Within ωB97M-V/SMD//B3LYP-D4 with no outer waters, the aqueous [Ta(C6H5O)(OH)5]⁻ ion (octahedral, singlet, ligand bound by 1 phenolic O; ligand, in any protonation state: phenolate) is found to have a bond order (Wiberg) between Ta and the ligand phenolic O of 0.69, a minimum tantalum–hydroxide Wiberg bond index of 0.69 and a maximum tantalum–hydroxide bond order (Wiberg) of 0.80.